compound & space group & theory & result \\
\hline
CsKTl$_2$Br$_4$ & #10 & r2SCAN+rVV10 & m$_e$* (4° from [001]) 0.40 m_0; electron effective mass along b 0.42 m_0; effective electron mass at 4° to the a* axis 0.72 m_0 \\
DyFeO$_3$ orthoferrite & - & r2SCAN+U & effective mass of electrons along the crystallographic a axis 2.1 m_0; electron effective mass along c 5.2 m_0; electron effective mass along b 6.9 m_0 \\